When a Sc–Ti defect pair (Sc_Al–Ti_Al) in AlN (charge 0, spin 1/2, about Cs symmetry, nucleus: Al with 4 N at 1.87 to 1.89 Å, 3.23 Å from the atom with the most spin, mean of 2 alike) is calculated with DD-PBE0 on HSE06 geometries, the ²⁷Al CQ is -2.17 MHz and the Voronoi atomic spin population ρ is 0.004 electrons. We ran PBEsol on HSE06 geometries on a Si–Si defect pair (Si_Al–Si_Al) in theta-Al2O3 (charge -1, spin 1/2, on the Al site with 4 O at a mean 1.77 Å and the Al site with 6 O at a mean 1.93 Å, about Cs symmetry, nucleus: Al with 4 O at 1.77 to 1.82 Å, 2.72 Å from the atom with the most spin, mean of 2 alike) (remark: this charge is never the stable one) and found that its ²⁷Al CQ is -2.85 MHz and its Voronoi atomic spin population ρ is 0.145 electrons.